{"compound": "CH₃C(CH₂)CH₂/Ru(10-11)", "method": "r2SCAN+rVV10//rev-vdW-DF2", "remark": "the same calculation in rev-vdW-DF2 missed its lab check", "reaction energy of formation from gaseous CH₄ and gaseous H₂ [eV]": 1.85}